Simulation summary

Calculations on monoclinic La2Nb3Si4 [P2_1/c, monoclinic] with r2SCAN yield a 5d orbital population per La atom (occupied states) of 2.5, a centre of gravity of the occupied La 5d states with respect to the Fermi energy of -2.43 eV, a 4f orbital population per La atom (occupied states) of 0.2, a centre of gravity of the occupied La 4f states with respect to the Fermi energy of -1.73 eV, a 4d orbital population per Nb atom (occupied states) of 4.3 and a centre of gravity of the occupied Nb 4d states with respect to the Fermi energy of -1.95 eV. Calculations on rhombohedral ZrTi3Sb4 [R3, rhombohedral] with r2SCAN yield a calculated fundamental gap including spin–orbit effects of 0.00 eV.